DFT results

At the r2SCAN+rVV10//rev-vdW-DF2 level, the reaction Ir(Cp)* + O* → Ir* + cyclo[CH(O)CHCHCHCH]* on Ir(111) (remark: this method puts whole depositions too far uphill) shows a reaction energy (each species adsorbed separately) of 1.09 eV.